Within SevenNet-0 (machine-learned potential), monoclinic Rh3CoRu4 [P2/m, #10] is found to have a shear sound speed (polycrystalline) of 2.032 km s⁻¹ and a Debye temperature from elastic wave velocities of 286.7 K.
Within PBEsol, trigonal Fe2Rh3Cu [P-3m1, #164] is found to have a shear sound speed (polycrystalline) of 2.565 km s⁻¹ and a Debye temperature from elastic wave velocities of 367.5 K.
monoclinic MgCdZnSeS2 [C2, #5] was studied in PET-OMat-S (machine-learned potential), where its shear sound speed (polycrystalline) equals 2.319 km s⁻¹ and its Debye temperature from elastic wave velocities equals 267.6 K.
Within SevenNet-l3i5 (machine-learned potential), monoclinic ordered ZrSi0.25Ge1.75 [Cm, #8] is found to have a shear sound speed (polycrystalline) of 2.702 km s⁻¹ and a Debye temperature from elastic wave velocities of 340.7 K.